According to LAK on r2SCAN geometries, an O atom (bonded to 1 In, 1 Ga and 2 Zn; 2.91 Å from the defect) at an O vacancy holding two H (charge 0; as two H on metals; the missing O was bonded to 3 In and 1 Zn; nearest metals In at 1.8 Å, Zn at 2.0 Å, In at 2.2 Å, In at 2.6 Å and Ga at 3.5 Å) in am-InGaZnO4 (remark: such values missed their lab check; a learned potential made the glass; includes a lasting rearrangement of the glass) has an oxygen-17 quadrupolar coupling C_Q of 3.36 MHz.